Calculated properties

1. hexagonal Co3Ni3Cu in P63/m, hexagonal, substitutional Zn impurity at the Ni site, site fraction 1/12: r2SCAN density of states within about 0.4 eV of the Fermi level 0.895 states/eV per atom, spin polarisation near the Fermi level -67.29 %, net spin moment of the cell 30.37 μB, largest spin moment on one atom 2.007 μB
2. monoclinic Y2Fe2CSn2 in C2/m, monoclinic, (010) surface plane, 8.1 Å thin film: PBEsol density of states within about 0.2 eV of the Fermi level 0.805 states/eV per atom, spin polarisation near the Fermi level -13.08 %, largest spin moment on one atom 1.373 μB
3. rhombohedral MoNiAl10 in R-3, rhombohedral, substitutional Rh impurity at the Ni site, site fraction 1/4: PET-OMat-S (machine-learned potential) substitution energy -1.34 eV
4. L21 MnCo2Ge, substitutional Al impurity at the Ge site, site fraction 1/8: PET-OMat-S (machine-learned potential) substitution energy -0.62 eV
5. Ti2InN in R-3m, Sn substituting for In, 1 in 7: r2SCAN+SOC density of states within about 0.4 eV of the Fermi level 0.578 states/eV per atom
6. hexagonal HfMoN2 in P-6m2, hexagonal: r2SCAN formation energy -1.02 eV per atom
7. tetragonal Au6In in P4/mmm, tetragonal: PBEsol (remark: doubtful: the k-mesh, or the interpolation on it, may be too coarse) density of states within about 0.4 eV of the Fermi level 0.318 states/eV per atom
8. orthorhombic CaMg3O4 in Cmmm, orthorhombic: optPBE-vdW computed widest gap near the Fermi level 4.317 eV, computed gap between filled and empty levels 4.317 eV